First-principles data

strontium sulfate in Cmcm, No. 63, (100) surface plane by r2SCAN meta-GGA → valence band maximum below the vacuum level 7.4 eV
Ta2Mo3Ni7P11S2 in P3m1, No. 156 by r2SCAN meta-GGA → atomic volume 14 Å^3/atom
TcB3O8 in P2_1, No. 4 by a learned potential, on slabs that it relaxed and DFT didn't → mean surface energy γ of the equilibrium morphology (slabs relaxed by ML force field, not by DFT) 0.14 J/m², area fraction of the dominant facet family in the Wulff shape (MLIP-relaxed slabs, no DFT relaxation) 73 %, flatness of the Wulff construction from slabs optimized with a machine-learned interatomic potential and not with DFT 3.18, elongation of the Wulff construction from slabs optimized with a machine learning interatomic potential but not with DFT 4.99, Wulff shape sphericity (MLIP-relaxed slabs, no DFT relaxation) 0.47
WGe in P2_13, No. 198, (100) surface plane by r2SCAN meta-GGA → electron work function 4.4 eV
BaPt in P6_3/mmc, No. 194 by r2SCAN meta-GGA → compression modulus 55 GPa
MgHg4S5 in I-4 by a fit to the RPA's screening (on r²SCAN's bands) → screening parameter μ 1.20 Å⁻¹
Ca12RhCu11As12 in P-62m, No. 189 by HSE06 hybrid DFT → calculated VBM–CBM gap 0.0 eV
Hf3ZrC3N in R3m, No. 160 by r2SCAN meta-GGA → net magnetic moment μ 0.0 μB/atom